[r²SCAN] Sr2Fe2Ge2C (C2/m): Drude plasma energy ħΩ_p = 1.99 eV, rms electron group velocity at EF = 2.37 ×10⁵ m/s, ρ·λ = 32.8 ×10⁻¹⁶ Ω m², min. plasma freq. = 1.41 eV, highest plasma frequency ωp in any direction = 2.64 eV, best-axis ρλ = 19.7 ×10⁻¹⁶ Ω m²
[r²SCAN] Li3Mg13 (Amm2): Drude plasma energy ħΩ_p = 5.66 eV, rms electron group velocity at EF = 9.00 ×10⁵ m/s, ρ·λ = 14.6 ×10⁻¹⁶ Ω m², min. plasma freq. = 5.32 eV, highest plasma frequency ωp in any direction = 5.95 eV, best-axis ρλ = 13.4 ×10⁻¹⁶ Ω m²